First-principles data

When Al₃Sc intermetallic in Pm-3m (L12 structure, under a constant hydrostatic pressure of 4 GPa, in shear on (111) along [11-2], other stresses relaxed, stress and strain counted from the hydrostatic state) is calculated with r²SCAN, the interatomic distance of the most elongated Al-Sc neighbor pair at 0% applied shear strain is 2.850 Å, the interatomic distance of the most elongated Al-Sc neighbor pair at 1.4% applied shear strain is 2.868 Å, the interatomic distance of the most elongated Al-Sc neighbor pair at 3.5% applied shear strain is 2.898 Å, the interatomic distance of the most elongated Al-Sc neighbor pair at 7% applied shear strain is 2.952 Å, the interatomic distance of the most elongated Al-Sc neighbor pair at 10.5% applied shear strain is 3.011 Å and the interatomic distance of the most elongated Al-Sc neighbor pair at 14% applied shear strain is 3.078 Å.